Calculated properties

formula; space group; system; functional; remark; result
amorphous Ga-Zn oxide (Ga:Zn = 1:2); -; "Zn atom (neighbours O at 1.95, 2.10 and 2.16 Å; nearest metal Ga at 2.85 Å; 3.02 Å from the defect) with the most spin in its sphere at an O vacancy holding one H (charge 0; as H on metal; the missing O was bonded to 1 Ga and 3 Zn; nearest metals Ga at 1.8 Å, Zn at 2.1 Å, Zn at 2.2 Å, Zn at 3.0 Å and Ga at 3.3 Å)"; LAK on r2SCAN geometries; "a learned potential made the glass; this form is never the stable one in HSE06"; "s-projected atomic spin population (PAW sphere) 0.156 electrons; p-orbital spin population in the atom's PAW sphere 0.077 electrons; l = 2 spin population in the atom's PAW augmentation sphere -0.015 electrons"
aqueous cleavage of the Ge-Si bond of Ge(OSiH3)3-SiH3 (a cluster model of SiGe under its native oxide) by HF; -; 3 additional explicit water molecules, 1 M etchant, associative pathway, not the lowest path found; ωB97M-V/SMD//B3LYP-D4; "this method missed its lab check; ωB97M-V's barriers for Ge and SiGe are far above those from measured etch rates"; overall free-energy barrier ΔG‡ (25 °C, largest climb from the reactants or any earlier minimum) 200.9 kJ mol⁻¹
InGaZnO₄ quenched into the amorphous state at 270 K ps⁻¹; -; "O atom (bonded to 3 Ga; 2.93 Å from the defect) at an O vacancy holding two H (charge +2; as one H on metal and a hydroxyl; the missing O was bonded to 2 Ga and 1 Zn; nearest metals Ga at 1.8 Å, Zn at 1.9 Å, Ga at 2.4 Å, In at 2.8 Å and Zn at 3.6 Å)"; HSE06 on r2SCAN geometries; "such values missed their lab check; a learned potential made the glass; includes a lasting rearrangement of the glass"; NQCC C_Q for ¹⁷O 6.70 MHz
Ga-P bond breaking by OH⁻(aq) in GaP modeled as a Ga(OH)₂(H₂O)-PH₂ cluster; -; hydrolysis in 1 M etchant with 3 extra explicit solvent waters; PBE0-D3(BJ)/SMD//B3LYP-D4; "this method missed its lab check; in ωB97M-V/SMD it lies below a neighboring minimum, so is no barrier from that side; includes the metal's uptake of water; the metal may hold too few waters"; ΔG‡(TS2, H transfer) measured from the separated reactants at 25 °C 11.8 kJ mol⁻¹
H-covered Si(100)-p(2×1) with all dimers doubly occupied (one H per dimer Si); -; "O atom (in C2H4O2; bonded to C, and to Si of the surface) of reacted acetic acid (inserted into a surface Si-Si bond), coverage = 0.85/nm2"; HSE06 ΔSCF on r2SCAN+rVV10 geometries; other products may be lower; O 1s binding energy (referenced to the vacuum level of the adsorbate-free surface, calibrated to one measured line) 536.35 eV
In-Zn-O in the amorphous phase (In:Zn at. ratio 1:1); -; "O atom (bonded to 3 In; 2.57 Å from the defect) at an O vacancy holding two H (charge +2; as one H on metal and a hydroxyl; the missing O was bonded to 4 In; nearest metals In at 1.9 Å, In at 2.2 Å, In at 2.3 Å, In at 2.3 Å and Zn at 3.5 Å)"; r²SCAN; "such values missed their lab check; a learned potential made the glass"; "NQCC C_Q for ¹⁷O -3.39 MHz; η (EFG) 0.64"
amorphous Si3N4 with 4.3 NH2 and 4.3 NH per nm²; -; "reaction C3H7Cl2Si* + H* → C3H8 + Cl2Si* at a full inhibitor layer of trichloro(propyl)silane (bound by Si(nPr)Cl3 + H* → SiC3H7Cl2* + HCl; 2.6 per nm²), 1.16 nm² cell"; r2SCAN+rVV10; "one patch of a glass that a learned potential made; the slab has a lower form"; "dTS(H–C) of the bond formed in the reaction 1.26 Å; dTS(Si–C) of the bond cleaved in the reaction 2.22 Å; dTS(N–H) of the bond cleaved in the reaction 1.47 Å; lower limit on the imaginary-mode wavenumber at the TS 954 cm^-1"
rhodium silicide (RhSi); P2₁3; Rh interstitial; r²SCAN; this method missed its lab check on diffusion in compounds; "migration energy ΔEm 1.18 eV; activation energy for diffusion (formation + migration), stoichiometric crystal at 300 °C 5.29 eV"
clean Cu(111) surface; -; "reaction CH3O3S* + H2 → MeSO3H + H* at a full inhibitor layer of methanesulfonic acid (bound by MeSO3H → CH3SO3* + ½ H2; 5.4 per nm²), lateral cell area: 1.48 nm²"; r2SCAN+rVV10; this method missed its lab check on layers' densities and losses; "energy barrier with respect to the adsorbed state 0.62 eV; transition-state level, with the zero of energy at the separated reactants 0.61 eV; reaction energy to the adsorbed products, relative to the separated reactants -0.34 eV; energy of the separated products relative to the separated reactants 0.74 eV; energy required to desorb the gaseous product 1.08 eV"
isolated In atom on unsupported graphene with a tetravacancy centred on one C site, its three neighbours also missing; -; -; rev-vdW-DF2 on r2SCAN+rVV10 geometries; the same calculation in r2SCAN+rVV10 missed its lab check; "binding energy at the most stable site, relative to the free atom (positive = bound) 2.34 eV; ΔE at the most stable site, relative to an adatom on the defect-free sheet -1.39 eV"
H interstitial near the interfaces of a ZrO₂/SiO₂/Si(001) gate stack; -; 1.0 Å into the Si from interface 1, the upper (001) face of Si against SiO2, bonded to 2 Si at charge +1, bonded to 1 Zr at charge -1, Fermi level at the VBM of Si, against H2 molecules; HISS; "one site in one model; not checked against measurements"; formation energy of the defect with charge q = +1 0.33 eV
interstitial Mg atom in OSG (SiCOH) with two methyl groups per three Si atoms; -; charge 0 e, most stable site in each amorphous cell, cell-averaged; HSE06 on r2SCAN geometries; "not checked against measurements; the glass is a bond-switching model"; formation energy with μ_Mg set to the energy of an isolated Mg atom -0.36 eV
a-Ga₂O₃; -; "Ga atom (bonded to 4 O; 2.61 Å from the defect) at an O vacancy holding one H (charge +1; as H on metal; the missing O was bonded to 3 Ga; nearest metals Ga at 1.8 Å, Ga at 1.8 Å, Ga at 2.6 Å, Ga at 3.1 Å and Ga at 3.4 Å)"; r²SCAN; "not checked against measurements; a learned potential made the glass; without the cell's charged background, about 0.2 eV higher per unit of positive charge; with the core hole its sign may differ"; "initial-state ΔBE(Ga 1s) vs. the Ga mean in the defect-free film 0.67 eV; change in the atom's initial-state Ga 1s binding energy on introducing the defect 0.48 eV"
surface decomposition of SiHI* to SiI* + H* on the Si termination of TiSi₂(111) in the C54 phase; -; -; rev-vdW-DF2; not checked against measurements; reaction energy with each species adsorbed separately 0.00 eV
an isolated pair of neutral Ta and Tl atoms; -; lowest electronic state found, relative to the separate atoms; scalar-relativistic ωB97M-V; "not checked against measurements; lacks spin-orbit coupling, which matters here"; "interatomic potential at 2 Å 4.902 eV; interatomic potential at 2.2 Å 1.439 eV; interatomic potential at 2.4 Å -0.339 eV; interatomic potential at 2.6 Å -1.069 eV"
single interstitial Ag atom in a-Hf₄₁Si₁₁N₄₈; -; initial guess: largest voids, structure relaxed, mean across sites; r²SCAN; a learned potential made the glass; "atoms-in-molecules (AIM) charge on Ag at the saddle of the easiest diffusion jump -0.46 e; Bader atomic volume of Ag at the saddle point of the lowest-barrier jump 22.7 Å³; μ(Ag) at the saddle point, lowest-barrier hop 0.0 μB; distance from Ag to its nearest atom at the easiest hop's saddle 2.32 Å"